{"compound": "monoclinic O2Zr", "system": "zirconium vacancy paired with a chlorine dopant on an oxygen site (VZr–ClO), charge -3, on the O site with 3 Zr at 2.05 to 2.16 Å, atom: Zr with 6 O at 2.06 to 2.26 Å and 1 Cl at 2.59 Å, 2.6 Å from the defect", "method": "PBEsol ΔSCF on r2SCAN geometries", "remark": "such values missed their lab check, which had only other elements", "E_B(Zr 3d) − E_B(Zr 3d, perfect crystal) [eV]": -0.47}